{"formula": "NiAgB₂F₈", "sg": "P3̄m1", "xc": "MGGAC", "magnetic moment [μB/atom]": 0.11}
{"formula": "YRh2B2C", "sg": "I4/mmm", "case": "at 20 GPa", "xc": "r2SCAN", "remark": "without LO-TO splitting", "highest zone-center phonon [cm-1]": 1404}
{"formula": "W-Ag-Co compound WAg₂Co", "sg": "Cmcm", "xc": "HSE06", "density of states within about 0.2 eV of the Fermi level [states/eV per atom]": 0.477}
{"formula": "titanium tin selenide (TiSnSe)", "sg": "P4/nmm", "xc": "PET-OMAD-S (machine-learned potential)", "volume [Å³/atom]": 19.7}
{"formula": "SiClF₃", "sg": "Cmc2₁", "case": "at 4 GPa", "xc": "HSE06+D3", "lattice constant a [Å]": 6.775, "lattice constant b [Å]": 9.643, "lattice constant c [Å]": 4.586, "density [g/cm³]": 2.672, "mean distance to the nearest neighbour [Å]": 1.647, "mean distance from the Si site to its 3 nearest neighbours [Å]": 1.568}
{"formula": "NbSeSH", "sg": "R3m", "case": "-4.5% uniaxial strain along [11-20], other dimensions held", "xc": "DD-r2SCANH", "calculated smallest direct gap [eV]": 2.974}
{"formula": "CS₂", "sg": "R3̄c", "case": "at 1 GPa", "xc": "BEEF-vdW", "calculated smallest direct gap [eV]": 3.117}
{"formula": "Si2CO6", "sg": "C2", "case": "+1% biaxial strain in the (001) plane", "xc": "r2SCAN+D3(BJ)", "volume [Å³/atom]": 10.3}